GGA-PBEsol predicts that Ta segregated to the Σ3 (111)[1-10] symmetric tilt GB in body-centred cubic W (1.44 at/nm² of solute) (remark: the same calculation in r2SCAN missed its lab check) has a most negative segregation energy among the sites, from the most stable site in bulk W (negative = attractive) of -0.14 eV.